DFT results

Q: What does HSE06 hybrid DFT give for a near-interface N vacancy in SiO$_2$/Si$_3$N$_4$ (4.6 Å from interface 1 in a-Si$_3$N$_4$, coordinated by 3 Si) (remark: one site in one model; this method missed its lab check)?
A: The transition level above valence band of amorphous Si3N4 (0/-1) is 3.05 eV, the transition level below conduction band of amorphous Si3N4 (0/-1) is 1.40 eV, the transition level above valence band of amorphous SiO2 (0/-1) is 5.46 eV and the transition level below conduction band of amorphous SiO2 (0/-1) is 2.01 eV.